Relaxed structures from a DFT study of Ga on Hf's site near the interface of amorphous HfO2 on amorphous InGaZnO4

They can include metastable forms and reference structures, such as a clean host or a free molecule. Learned potentials proposed many of the starting structures, and made any amorphous part.

A periodic cell (Ga41Hf79In40O320Zn40, net moment 1 μB), relaxed in HSE06:
520
Lattice="11 11 0 -11 11 0 0 0 26.3517" pbc="T T T"
O 7.892 12.02 0.023
O -4.962 8.389 0.113
O 6.078 8.39 0.072
O -3.128 11.994 0.087
In -9.286 9.293 0.226
In 1.725 9.283 0.249
O 4.408 5.691 0.395
O 4.358 16.708 0.413
O -5.841 11.085 0.481
O 5.166 11.081 0.462
O 3.457 8.257 0.628
Ga 0.869 4.31 0.718
O -7.575 8.261 0.657
Ga 0.892 15.304 0.726
O -0.643 16.546 0.79
In -1.476 2.129 0.872
O -0.61 5.575 0.877
In -1.491 13.119 0.9
Zn -5.779 13.013 1.019
Zn 5.216 13.014 0.987
O 0.206 7.939 1.127
O 0.192 18.922 1.092
O -3.341 9.74 1.53
O 7.686 9.757 1.464
Zn -4.025 7.481 1.599
Zn 6.978 7.481 1.576
O -3.818 5.405 1.686
O -3.806 16.409 1.663
In -6.17 9.546 1.801
In 4.84 9.549 1.784
O -10.263 10.265 1.839
In -1.292 20.494 1.847
In -1.292 9.509 1.863
O 0.752 10.267 1.86
In -9.12 12.019 1.898
In 1.887 12.013 1.92
O 0.781 2.831 1.995
O 1.861 5.358 1.961
Zn 7.265 11.563 2.017
O 0.831 13.852 2.033
O 1.836 16.379 1.964
In 3.652 6.586 2.138
Zn -3.74 11.559 2.073
Ga -1.998 5.49 2.219
O -7.361 13.139 2.209
O 3.651 13.126 2.204
Ga -1.985 16.484 2.174
In 3.642 17.582 2.179
O -2.214 7.419 2.315
O 6.61 13.4 2.345
O -2.217 18.421 2.296
O -4.387 13.406 2.378
Ga 0.669 6.746 2.474
Ga 0.665 17.774 2.469
O -1.76 3.655 2.629
O -1.752 14.648 2.624
O -1.753 11.867 2.666
O 9.236 11.884 2.652
O -5.656 7.734 2.776
O 5.353 7.735 2.753
O -7.798 10.435 2.809
O 3.215 10.42 2.817
Zn 2.955 3.773 2.904
Zn 2.931 14.744 2.913
Zn -4.801 15.212 2.901
Zn 6.177 15.194 2.897
O 2.009 7.811 3.098
O 1.991 18.828 3.114
O -5.151 10.825 3.398
O 5.872 10.82 3.373
O 4.51 4.902 3.458
O 4.486 15.877 3.455
O -0.522 5.908 3.632
Ga -9.36 9.613 3.567
Ga 1.649 9.594 3.57
O -0.537 16.912 3.595
Zn -6.768 11.914 3.707
Zn 4.254 11.904 3.698
In 0.104 3.827 3.788
Zn -2.851 13.44 3.84
Zn 8.138 13.427 3.803
In 0.099 14.841 3.798
O -0.711 9.276 3.925
O -0.727 20.274 3.913
O -9.788 11.58 4.085
O 1.221 11.587 4.095
O -3.345 5.981 4.536
In -1.894 7.582 4.515
O -3.355 16.968 4.535
In -1.907 18.575 4.503
O 1.995 4.012 4.585
In -0.809 11.352 4.59
In 10.182 11.354 4.579
O 1.985 15.02 4.599
In -5.214 7.174 4.741
In 5.776 7.157 4.721
Ga 6.837 10.359 4.841
Ga -4.164 10.364 4.852
O 3.679 6.842 4.968
O -3.725 8.633 4.982
O 7.263 8.623 4.968
O -4.219 14.256 5.047
O 6.78 14.261 5.016
O 3.681 17.84 4.954
O -0.774 2.618 5.193
O 8.173 11.646 5.234
O -2.825 11.651 5.24
O -0.792 13.63 5.196
O -8.94 9.426 5.423
O 2.056 9.42 5.428
O -7.261 12.675 5.401
O 3.746 12.676 5.385
In 3.624 15.846 5.548
In 3.62 4.848 5.554
Ga -3.747 4.8 5.886
Ga -3.754 15.802 5.903
Ga -8.001 8.021 6.135
Ga 3.001 8.023 6.149
In -8.991 11.599 6.083
In 2.015 11.608 6.084
Zn -5.569 13.14 6.069
Zn 5.437 13.144 6.05
O -5.368 5.603 6.305
O -5.025 11.075 6.333
O 5.974 11.072 6.321
O -5.373 16.607 6.312
O -1.094 18.479 6.446
O -1.089 7.488 6.457
O -0.044 10.737 6.494
O -0.048 21.728 6.486
O -6.256 8.47 6.731
O 4.74 8.479 6.744
Zn 0.374 8.786 6.757
Zn 0.368 19.779 6.753
Ga -0.361 3.035 6.939
Ga -0.366 14.038 6.944
Ga -3.264 11.966 7.088
Ga 7.735 11.965 7.08
O 0.065 4.748 7.435
O -2.679 4.888 7.392
O 1.805 7.426 7.388
O 0.057 15.752 7.436
O -2.687 15.889 7.41
O 1.803 18.423 7.374
Ga -6.133 10.141 7.478
Ga 4.866 10.152 7.477
O 0.998 1.903 7.599
O 3.283 4.518 7.574
Ga -1.242 6.079 7.579
O 0.997 12.911 7.603
O 3.281 15.517 7.567
Ga -1.251 17.082 7.586
Zn -5.455 6.957 7.728
Zn 5.546 6.965 7.728
O -7.876 10.701 7.7
O 3.123 10.716 7.702
O -4.528 13.233 7.714
O 6.472 13.24 7.694
O -1.809 2.16 7.759
O -1.81 13.162 7.77
Zn 1.732 5.611 8.1
O -2.551 10.585 8.075
O 8.446 10.588 8.075
Zn 1.728 16.609 8.092
In -0.615 11.375 8.434
In 10.386 11.374 8.426
O -3.832 7.292 8.702
O 7.172 7.298 8.698
O 0.583 9.533 8.833
O 0.579 20.527 8.833
In -3.201 3.455 8.918
In -3.202 14.45 8.937
O -5.263 10.408 9.045
O 5.734 10.427 9.044
Zn 2.032 2.261 9.153
Zn 2.021 13.262 9.167
Ga 4.197 4.542 9.265
O 4.507 6.439 9.272
O -0.763 6.663 9.323
In -3.452 9.2 9.277
In 7.54 9.207 9.276
Ga -8.644 9.997 9.255
Ga 2.357 10.004 9.257
Ga 4.192 15.541 9.254
O 4.493 17.437 9.262
O -0.771 17.661 9.33
Zn -5.494 12.392 9.454
Zn 5.493 12.407 9.45
O -7.065 13.692 9.543
O 3.924 13.697 9.553
O -7.387 8.905 10.011
O 3.621 8.91 9.997
O -4.896 15.489 10.013
O 6.099 15.488 9.993
O 2.389 5.414 10.117
Ga -0.112 8.322 10.057
O 2.372 16.406 10.115
Ga -0.122 19.324 10.064
O -8.855 11.473 10.273
O 2.144 11.474 10.284
O -3.828 12.967 10.307
O 7.172 12.966 10.282
O -0.909 0.911 10.385
O -0.917 11.902 10.393
Ga 3.148 7.149 10.55
Ga 3.135 18.139 10.545
O -2.008 3.97 10.606
In -4.688 6.605 10.552
In 6.321 6.61 10.552
O -1.731 9.013 10.597
O -2.024 14.965 10.641
O -1.741 20.02 10.6
Ga -1.394 5.695 10.781
Ga -1.402 16.692 10.789
O 1.368 2.765 10.94
O 1.351 13.761 10.954
O 1.379 7.918 11.069
O -4.527 8.784 11.091
O 6.459 8.793 11.088
Ga -6.099 9.845 11.096
Ga 4.893 9.864 11.091
O 1.366 18.903 11.074
O -5.977 11.671 11.291
O 5.021 11.689 11.298
In -2.665 11.707 11.399
In 8.332 11.697 11.37
Ga 1.702 4.418 11.636
O -2.84 6.442 11.612
Zn -10.357 11.632 11.551
Zn 0.634 11.645 11.56
In -7.618 12.858 11.561
In 3.37 12.861 11.581
Ga 1.676 15.421 11.644
O -2.839 17.452 11.614
Zn -4.208 14.399 11.707
Zn 6.777 14.385 11.687
O -0.015 5.215 11.898
O -6.473 6.744 11.867
O 4.541 6.747 11.883
O -0.036 16.218 11.923
O 3.5 3.933 12.14
O 3.46 14.933 12.164
In -1.143 3.269 12.476
In -2.419 8.467 12.538
In -1.157 14.286 12.531
In -2.429 19.467 12.544
O 0.29 9.992 12.586
O 0.281 20.973 12.564
O -6.766 9.432 12.782
O 4.198 9.44 12.764
Ga 4.466 5.234 12.9
O -3.07 13.201 12.924
O 7.936 13.202 12.886
Ga 4.447 16.237 12.887
Ga 1.04 8.361 12.955
O -2.877 10.533 13.039
O 8.099 10.535 13.014
Ga 1.033 19.345 12.959
O 6.173 15.557 13.141
O -0.21 1.602 13.185
O -0.229 12.6 13.206
O -4.808 15.554 13.187
O -0.618 7.508 13.341
O -8.346 12.053 13.32
O 2.645 12.062 13.348
O 1.998 6.741 13.447
Zn 5.492 8.264 13.445
O -0.631 18.511 13.377
Zn -5.473 8.286 13.49
O 1.979 17.721 13.456
O 1.185 3.956 13.584
O 1.136 14.948 13.609
Zn -3.251 5.822 13.705
O -3.77 7.661 13.829
O 7.2 7.654 13.811
Zn -3.255 16.833 13.765
O -1.609 4.64 13.989
Zn -0.736 10.764 13.966
Zn 10.283 10.761 13.951
O -1.641 15.647 14.05
Hf 0.222 5.759 14.122
Zn -7.716 10.358 14.141
Zn 3.271 10.35 14.152
Hf 0.203 16.759 14.161
Hf 1.45 2.16 14.462
Hf 1.424 13.156 14.485
Hf 7.434 12.017 14.626
O 4.245 5.54 14.722
Hf -3.56 12.021 14.671
O 4.242 16.546 14.71
O 1.86 19.896 14.726
O 1.829 8.895 14.752
O -5.325 13.299 15.113
O 5.663 13.316 15.072
Hf 2.973 7.173 15.258
O -6.285 8.23 15.316
O 4.686 8.251 15.277
Hf 2.979 18.173 15.257
O 8.977 10.934 15.392
O -2.012 10.958 15.426
Hf -5.341 15.276 15.428
Hf 5.667 15.285 15.402
O -10.318 11.359 15.503
O 0.671 11.366 15.553
O -3.654 5.237 15.663
O -4.891 10.869 15.743
O 6.079 10.9 15.689
O 8.452 13.403 15.71
O 1.638 5.702 15.82
O -2.558 13.415 15.773
O -3.679 16.262 15.771
O 1.621 16.717 15.835
O 0.122 2.832 15.923
O -0.799 6.056 15.907
O -8.106 13.648 15.853
O 2.866 13.663 15.864
O 0.104 13.849 15.961
O -0.819 17.045 15.958
O -7.624 10.772 16.053
O 3.38 10.763 16.065
Hf -1.814 4.317 16.195
Hf -1.832 15.323 16.279
Hf 4.517 12.323 16.518
Hf -0.979 1.214 16.566
Hf -0.976 12.218 16.626
Hf -6.458 12.297 16.558
Hf 5.781 9.119 16.726
Hf -9.663 9.781 16.695
Hf 1.301 9.761 16.717
O 7.511 8.261 16.79
Hf -5.168 9.063 16.77
O -3.471 8.131 16.936
O 2.398 7.889 17.133
O -0.195 8.3 17.15
O 2.418 18.897 17.124
O -0.171 19.32 17.079
O 5.391 15.303 17.336
Hf 0.597 6.437 17.444
O -5.641 15.289 17.352
Hf 1.78 3.377 17.485
Hf 1.743 14.383 17.507
Hf 0.605 17.472 17.465
O -0.109 4.367 17.639
O -0.15 15.361 17.707
O 10.485 10.653 17.799
O -5.899 7.432 17.908
O 5.093 7.453 17.865
O -0.553 10.645 17.871
O -2.691 4.659 17.953
O 5.834 12.491 18.034
Hf -1.975 19.887 17.986
O -5.122 12.489 18.078
O -2.717 15.675 18.081
Hf -4.265 6.129 18.172
Hf -1.952 8.802 18.16
Hf -4.305 17.16 18.153
O -1.64 2.033 18.291
O -8.73 10.294 18.342
O -1.645 13.071 18.35
O -7.509 13.283 18.27
O 3.467 13.325 18.274
O 2.246 10.28 18.35
O 2.104 5.179 18.544
O -5.885 9.938 18.528
O 5.096 9.944 18.524
O 7.97 10.518 18.534
O -3.025 10.455 18.618
O 1.042 12.954 18.626
O 2.056 16.196 18.566
O 1.053 2.005 18.657
Hf -7.467 8.516 19.015
Hf 3.522 8.533 19.003
O -2.903 18.328 19.047
O -2.891 7.211 19.194
Hf -5.743 14.239 19.184
Hf 5.222 14.225 19.154
Hf -1.164 3.821 19.303
O -0.419 6.122 19.317
O -0.478 17.165 19.303
Hf -1.208 14.906 19.384
Hf 9.658 11.459 19.634
O 1.642 18.794 19.641
O -5.178 5.303 19.699
O 1.644 7.79 19.681
Hf 6.314 11.256 19.746
Hf -1.382 11.514 19.67
Hf -8.432 11.861 19.677
Hf 2.557 11.863 19.674
O -5.205 16.358 19.679
Hf -4.702 11.231 19.767
O -1.037 19.985 19.89
O -1.033 8.877 20.004
O 6.841 13.503 20.171
O -4.099 13.649 20.202
Hf 1.375 5.787 20.37
O -6.402 12.299 20.391
O 4.554 12.271 20.366
Hf 1.299 16.82 20.402
O -2.381 4.797 20.528
Ga -1.698 18.056 20.529
O 4.236 7.611 20.632
O -7.99 9.938 20.599
O 2.971 9.941 20.611
O -10.488 11.199 20.593
O 0.445 11.205 20.634
O 0.438 4.038 20.714
O -6.761 7.594 20.653
O 0.43 15.033 20.713
O -2.339 16.043 20.719
O -1.314 2.233 20.76
O -1.377 13.319 20.833
O -6.849 14.831 20.777
O 4.177 14.816 20.795
Hf -1.743 6.713 20.896
O 8.118 11.156 20.926
Hf 0.771 9.135 21.049
O -2.909 11.204 20.976
Hf 0.769 20.133 21.03
O -5.011 9.897 21.438
O 6.022 9.86 21.407
O -8.711 12.993 21.391
O 2.258 12.989 21.385
Hf 4.649 5.718 21.563
Hf 4.65 16.71 21.587
Hf -3.458 3.545 21.737
O 0.123 18.081 21.692
O 0.162 7.018 21.752
O -2.849 18.715 21.84
Hf 0.391 2.236 21.854
O -3.099 7.81 21.872
Hf 0.371 13.233 21.893
Hf -3.375 14.536 21.86
O 2.542 5.931 21.978
O 2.521 16.928 21.967
Hf -6.827 9.213 22.245
Hf 4.198 9.212 22.219
O -4.548 16.159 22.247
O -4.509 5.193 22.275
Hf 7.962 9.687 22.332
Hf -6.855 13.332 22.318
Hf 4.126 13.317 22.313
Hf -3.105 9.758 22.409
O -0.864 20.579 22.518
O 2.075 8.681 22.592
O -0.933 9.53 22.575
O 2.078 19.691 22.572
O -6.952 11.219 22.841
O 4.061 11.206 22.819
O -2.165 16.21 22.828
O -2.061 5.599 22.857
O -4.806 13.44 22.915
O 6.154 13.424 22.874
O 5.11 7.348 23.033
O -5.928 7.368 23.08
O 4.128 4.265 23.199
O 4.122 15.271 23.205
O -2.309 2.874 23.268
O 0.611 0.811 23.437
Hf 1.537 6.957 23.447
O -2.25 13.721 23.398
Hf -3.718 17.639 23.426
Hf 1.508 17.963 23.411
O 0.388 3.373 23.518
O 0.599 11.78 23.457
Hf -3.758 6.691 23.551
O 0.428 14.345 23.554
O 7.25 8.697 24.026
O 8.512 11.03 23.984
O -3.763 8.718 24.117
O -2.504 11.024 24.062
Hf -1.318 4.398 24.344
O -7.737 13.101 24.302
O 3.263 13.069 24.291
Hf -0.592 21.399 24.344
Hf -0.602 10.377 24.387
Hf -1.289 15.309 24.44
O 4.006 9.232 24.453
O -7.051 9.252 24.494
O 0.094 16.97 24.528
O 0.1 5.997 24.585
O -4.886 11.266 24.584
O 6.126 11.287 24.567
Hf -3.708 12.949 24.636
Hf 7.285 12.986 24.574
O 2.977 6.33 24.681
O 2.937 17.342 24.677
O -5.059 16.831 24.85
O -5.117 5.827 24.881
O 0.622 8.6 24.898
Hf -6.883 11.22 24.867
Hf 4.135 11.2 24.85
O 0.625 19.592 24.867
Hf 1.192 2.042 24.988
Hf 1.223 12.993 25.012
O -2.439 17.268 25.076
Hf 3.977 4.331 25.156
Hf 3.987 15.347 25.165
O -2.502 6.311 25.253
Hf -6.434 7.408 25.295
Hf 4.634 7.393 25.255
O -2.768 3.578 25.614
Hf 7.31 9.976 25.715
O -5.448 14.057 25.747
O 5.556 14.061 25.721
O -2.755 14.545 25.716
Hf -3.715 9.974 25.786
Hf -0.828 18.228 25.798
O -1.691 20.178 25.831
O -0.214 0.774 25.895
O -0.265 3.306 25.932
Hf -0.838 7.234 25.863
O -1.695 9.191 25.905
O -0.204 11.742 25.935
O 2.242 3.678 25.989
O -0.228 14.244 25.972
O 2.261 14.66 26
O 2.383 11.333 26.105
O -8.637 11.354 26.109
Zn -4.148 4.813 26.233
Zn -4.194 15.779 26.231
